With ωB97M-V//ωB97X-D3(BJ), we obtain for gaseous B(vinyl) (name: vinylboron) a C 2p contribution to the orbital occupied by the extra electron at the optimized anion geometry of 57 %, a B 2p contribution to the orbital occupied by the extra electron at the optimized anion geometry of 40 % and an rms radius of the anion orbital holding the extra electron after geometry relaxation of 2.0 Å.
With ωB97M-V//ωB97X-D3(BJ), we obtain for gaseous CHBr2 (name: dibromomethyl radical) a C 2p contribution to the orbital occupied by the extra electron at the optimized anion geometry of 49 %, a Br 4p contribution to the orbital occupied by the extra electron at the optimized anion geometry of 30 %, a C 2s contribution to the orbital occupied by the extra electron at the optimized anion geometry of 17 % and an rms radius of the anion orbital holding the extra electron after geometry relaxation of 1.8 Å.
With ωB97M-V//ωB97X-D3(BJ), we obtain for gaseous Pt(CO)2(CNMe) (name: dicarbonyl(methyl isocyanide)platinum) a C 2p contribution to the orbital occupied by the extra electron at the optimized anion geometry of 65 %, an O 2p contribution to the orbital occupied by the extra electron at the optimized anion geometry of 10 %, a N 2p contribution to the orbital occupied by the extra electron at the optimized anion geometry of 8 %, a fraction of the relaxed anion's excess-electron orbital outside the occupied free-atom shells of 11 % and an rms radius of the anion orbital holding the extra electron after geometry relaxation of 2.5 Å.
Calculations on gaseous AgCl(C2H4) (name: chloro(ethylene)silver) with ωB97M-V//ωB97X-D3(BJ) yield a C 2p contribution to the orbital occupied by the extra electron at the optimized anion geometry of 77 %, an Ag 5s contribution to the orbital occupied by the extra electron at the optimized anion geometry of 14 %, a fraction of the relaxed anion's excess-electron orbital outside the occupied free-atom shells of 4 % and an rms radius of the anion orbital holding the extra electron after geometry relaxation of 2.0 Å.
With ωB97M-V//ωB97X-D3(BJ), we obtain for gaseous AlCl3(CO) (name: carbonyltrichloroaluminium) a C 2p contribution to the orbital occupied by the extra electron at the optimized anion geometry of 56 %, an O 2p contribution to the orbital occupied by the extra electron at the optimized anion geometry of 27 %, a Cl 3p contribution to the orbital occupied by the extra electron at the optimized anion geometry of 6 %, a fraction of the relaxed anion's excess-electron orbital outside the occupied free-atom shells of 6 % and an rms radius of the anion orbital holding the extra electron after geometry relaxation of 1.6 Å.
Calculations on gaseous Ir(C5Me5)(C2H4)2 (name: bis(ethylene)(pentamethylcyclopentadienyl)iridium) with ωB97M-V//ωB97X-D3(BJ) (remark: more diffuse functions might bind the anion more; the ion is at best metastable) yield a C 2p contribution to the orbital occupied by the extra electron at the optimized anion geometry of 59 %, an Ir 5d contribution to the orbital occupied by the extra electron at the optimized anion geometry of 23 %, a H 1s contribution to the orbital occupied by the extra electron at the optimized anion geometry of 6 %, a fraction of the relaxed anion's excess-electron orbital outside the occupied free-atom shells of 8 % and an rms radius of the anion orbital holding the extra electron after geometry relaxation of 2.5 Å.
Calculations on gaseous Ru(CO)3(N2) (name: tricarbonyl(dinitrogen)ruthenium) with ωB97M-V//ωB97X-D3(BJ) yield a C 2p contribution to the orbital occupied by the extra electron at the optimized anion geometry of 30 %, a Ru 4d contribution to the orbital occupied by the extra electron at the optimized anion geometry of 21 %, a N 2p contribution to the orbital occupied by the extra electron at the optimized anion geometry of 18 %, an O 2p contribution to the orbital occupied by the extra electron at the optimized anion geometry of 12 %, a C 2s contribution to the orbital occupied by the extra electron at the optimized anion geometry of 8 % and a fraction of the relaxed anion's excess-electron orbital outside the occupied free-atom shells of 10 %.
With ωB97M-V//ωB97X-D3(BJ), we obtain for gaseous W(CO)4(PH3) (name: tetracarbonyl(phosphine)tungsten) a C 2p contribution to the orbital occupied by the extra electron at the optimized anion geometry of 39 %, a W 5d contribution to the orbital occupied by the extra electron at the optimized anion geometry of 22 %, an O 2p contribution to the orbital occupied by the extra electron at the optimized anion geometry of 16 %, a W 6s contribution to the orbital occupied by the extra electron at the optimized anion geometry of 4 %, a fraction of the relaxed anion's excess-electron orbital outside the occupied free-atom shells of 8 % and an rms radius of the anion orbital holding the extra electron after geometry relaxation of 2.2 Å.
With ωB97M-V//ωB97X-D3(BJ), we obtain for gaseous Co(CO)2 (name: dicarbonylcobalt) (remark: a ground state's spin is unsure; spin-contaminated) a C 2p contribution to the orbital occupied by the extra electron at the optimized anion geometry of 65 %, an O 2p contribution to the orbital occupied by the extra electron at the optimized anion geometry of 22 %, a fraction of the relaxed anion's excess-electron orbital outside the occupied free-atom shells of 13 % and an rms radius of the anion orbital holding the extra electron after geometry relaxation of 2.4 Å.
Calculations on gaseous CHBrI (name: bromoiodomethyl radical) with ωB97M-V//ωB97X-D3(BJ) yield a C 2p contribution to the orbital occupied by the extra electron at the optimized anion geometry of 48 %, an I 5p contribution to the orbital occupied by the extra electron at the optimized anion geometry of 18 %, a C 2s contribution to the orbital occupied by the extra electron at the optimized anion geometry of 17 %, a Br 4p contribution to the orbital occupied by the extra electron at the optimized anion geometry of 14 % and an rms radius of the anion orbital holding the extra electron after geometry relaxation of 1.9 Å.